First-principles data

[DD-PBE0 on HSE06 geometries] 3C-CSi, silicon-site silver, 3C polytype, charge +1, spin 1, about C3v symmetry, nucleus: C with 3 Si at 1.88 Å and 1 Ag at 2.13 Å, 3.45 Å from the atom with the most spin: A_iso(¹³C) = -1.14 MHz, dipolar ¹³C hyperfine coupling constant T (A∥ = a_iso + 2T) = -2.60 MHz, net spin within the atom's Voronoi cell = -0.013 electrons
[DD-PBE0 on HSE06 geometries] C in Fd-3m, substitutional technetium atom, charge +1, spin 1, about Td symmetry, nucleus: C with 4 C at 1.52 to 1.54 Å, 5.06 Å from the atom with the most spin, mean of 12 alike: A_iso(¹³C) = 0.70 MHz, dipolar ¹³C hyperfine coupling constant T (A∥ = a_iso + 2T) = 0.17 MHz, net spin within the atom's Voronoi cell = 0.001 electrons